Calculated properties

BEEF-vdW gives TiVInC (P6_3mc, hexagonal) a DOS within ~0.2 eV of EF of 0.632 states/eV per atom.
r²SCAN+SOC gives the (010) surface of SrAu2Sn2 (P21/m) (9.2 Å film) a DOS within ~0.2 eV of EF of 0.477 states/eV per atom.
HISS gives the (100) surface of Y3Ag8 (C2/m) (9.1 Å film) a DOS within ~0.2 eV of EF of 0.458 states/eV per atom.
DFT (r2SCAN) predicts that the (0 1 0) surface plane of Mg2PtPd3 (Cmmm, orthorhombic) (thickness t = 18.2 Å) has a DOS within ~0.2 eV of EF of 0.460 states/eV per atom.
DFT (LDA) predicts that the (0 1 0) surface plane of ordered W0.5Mo0.5Ge2 (Cmmm, orthorhombic) (thickness t = 12.3 Å) has a DOS within ~0.2 eV of EF of 0.676 states/eV per atom.
WC gives the (0 1 0) surface plane of ordered Sn0.4Si0.2Ge0.4 (C2/m, monoclinic) (thickness t = 5.7 Å) a DOS within ~0.2 eV of EF of 0.422 states/eV per atom.
DFT-PBEsol gives a thin (110)-oriented layer of CaSc4Pd5 (around 9 Å in thickness, indices relative to the ordered structure's axes, outermost Ca exchanged for Sr) a DOS within ~0.2 eV of EF of 0.624 states/eV per atom.
hybrid DFT (HSE06) predicts that the (10-10) surface plane of WRu5 (P-62m, hexagonal) (thickness t = 8.2 Å) has a DOS within ~0.2 eV of EF of 0.896 states/eV per atom.
hybrid DFT (HSE06) gives the (1 0 0) surface plane of TiNi3Al4 (I4/mmm, tetragonal) (thickness t = 5.8 Å) a DOS within ~0.2 eV of EF of 0.357 states/eV per atom, a spin polarisation of the electronic states near the Fermi level of 5.06 % and a largest local magnetic moment (spin contribution) of 1.504 μ_B.
r²SCAN+SOC predicts that the (1 0 0) surface plane of ordered W0.75Mo0.25C (Imm2, orthorhombic) (thickness t = 4.3 Å) has a DOS within ~0.2 eV of EF of 0.623 states/eV per atom.
r²SCAN+SOC predicts that the (1 0 1) surface plane of Y3Ge2 (P4/mbm, tetragonal) (thickness t = 5.5 Å) has a DOS within ~0.2 eV of EF of 0.924 states/eV per atom.
DFT (r2SCAN) gives the (10-10) surface of Sr2Ag3In6 (P-62m) (14.6 Å film) (remark: doubtful) a DOS within ~0.2 eV of EF of 0.330 states/eV per atom.
r²SCAN+SOC gives the (11-20) surface plane of ordered Ba0.5Sr0.5ZnSn (P-3m1, trigonal) (thickness t = 6.9 Å) a DOS within ~0.2 eV of EF of 0.483 states/eV per atom.
WC gives a thin (10-11)-oriented layer of AuAg4 (roughly 10 Å in thickness, a {733} face of the cubic parent, outermost silver substituted with indium) a DOS within ~0.2 eV of EF of 0.321 states/eV per atom.
hybrid DFT (HSE06) predicts that a thin (100)-oriented layer of Sc4Ga2O (thickness: approx. 8 Å, indexing: ordered cell) has a DOS within ~0.2 eV of EF of 0.517 states/eV per atom.
hybrid DFT (HSE06) gives the (0 0 1) surface plane of MgScNi (Cmcm, orthorhombic) (thickness t = 5.7 Å) a DOS within ~0.2 eV of EF of 0.608 states/eV per atom.
vdW-DF3-opt1 predicts that the (0 1 0) surface plane of V3C2 (Cmcm, orthorhombic) (thickness t = 18.6 Å) has a DOS within ~0.2 eV of EF of 0.579 states/eV per atom.
DFT (r2SCAN) predicts that the (1 0 0) surface plane of Pt2Ni2Cu5Al (C2, monoclinic) (thickness t = 4.2 Å) has a DOS within ~0.2 eV of EF of 0.570 states/eV per atom.
DFT (r2SCAN) predicts that a thin (11-20)-oriented layer of VGaO2 (around 8 Å in thickness, indices relative to the ordered structure's axes, outermost Ga exchanged for Al) has a DOS within ~0.2 eV of EF of 0.200 states/eV per atom.
DFT (r2SCAN) predicts that Ga3Al2N2As3 (R3m, rhombohedral) has a DOS within ~0.2 eV of EF of 0.068 states/eV per atom.
vdW-DF3-opt2 predicts that the (1 0 0) surface plane of Ta3W2Mo (P2/m, monoclinic) (thickness t = 5.6 Å) has a DOS within ~0.2 eV of EF of 0.984 states/eV per atom.
DFT-PBEsol predicts that the (0 1 0) surface plane of Fe5Ir (Cmmm, orthorhombic) (thickness t = 13.0 Å) has a DOS within ~0.2 eV of EF of 1.182 states/eV per atom, a spin polarisation of the electronic states near the Fermi level of -19.19 % and a largest local magnetic moment (spin contribution) of 2.995 μ_B.
DFT (LDA) gives the (1 1 0) surface plane of Nb2WCrC2 (P4mm, tetragonal) (thickness t = 11.1 Å) a DOS within ~0.2 eV of EF of 0.660 states/eV per atom.
WC predicts that a 2D form of VSiTe (P4/nmm, tetragonal) (layer count 1) has a DOS within ~0.2 eV of EF of 0.634 states/eV per atom.
r²SCAN+SOC predicts that the (1 1 0) surface plane of HfPd2Ag (P4/mmm, tetragonal) (thickness t = 12.0 Å) has a DOS within ~0.2 eV of EF of 0.376 states/eV per atom.
GAM gives trinickel nitride (P6_322, hexagonal) a DOS within ~0.2 eV of EF of 0.605 states/eV per atom.
PBEsol+D3(BJ) gives the (101) surface of Ag9Cu (P4/mmm) (8.5 Å film) a DOS within ~0.2 eV of EF of 0.304 states/eV per atom.
MS1 gives the (1 0 0) surface plane of NbPd (C2/m, monoclinic) (thickness t = 9.1 Å) a DOS within ~0.2 eV of EF of 0.947 states/eV per atom.
DFT (r2SCAN) gives the (1 1 0) surface plane of RhAl4Ge (I4_1/amd, tetragonal) (thickness t = 4.2 Å) (remark: doubtful) a DOS within ~0.2 eV of EF of 0.358 states/eV per atom.
AM05 predicts that the (0 0 1) surface plane of Ti2NbIn (Cmcm, orthorhombic) (thickness t = 9.4 Å) has a DOS within ~0.2 eV of EF of 1.351 states/eV per atom.
DFT (r2SCAN) gives the (1 1 0) surface plane of MgZrRuRh (F-43m, cubic) (thickness t = 8.9 Å) a DOS within ~0.2 eV of EF of 0.691 states/eV per atom.
DFT-PBEsol predicts that the (1 1 0) surface plane of RuFeIrSi (F-43m, cubic) (thickness t = 8.3 Å) has a DOS within ~0.2 eV of EF of 0.867 states/eV per atom, a spin polarisation of the electronic states near the Fermi level of 2.50 % and a largest local magnetic moment (spin contribution) of 3.079 μ_B.